crystal  symmetry  method  magnetic moment [μB per atom]
tetragonal Zn₂V  I4/mmm, no. 139  DFT (r2SCAN)  0.00
monoclinic ULa₂K₂S₆  C2/m, no. 12  r2SCAN+rVV10  0.00
cubic PuSr₆O₈  Fm3̄m, no. 225  DFT (r2SCAN)  0.00
orthorhombic FeCaB₁₄  Imma, no. 74  DFT (r2SCAN)  0.00
Ti2Fe3Al  P63/mmc  DFT (r2SCAN)  0.59
FePt2Cd  P4/mmm  DFT (r2SCAN)  0.00
tetragonal Pt₁₄CrV  P4/mmm, no. 123  DFT (r2SCAN)  0.00
trigonal SnMn₂CsBr₈  P3̄, no. 147  r2SCAN+U+rVV10  0.75
tetragonal Hf₂Fe₂Ca₃SiO₁₂  I4₁/acd, no. 142  r2SCAN+U  0.00
orthorhombic U₂Cs₅S₄ICl₈  Immm, no. 71  r2SCAN+rVV10  0.00
K3NaCr2Br9  P-3m1  r2SCAN+U+rVV10  0.47
monoclinic U₆O₁₁  Cm, no. 8  r2SCAN+U  0.82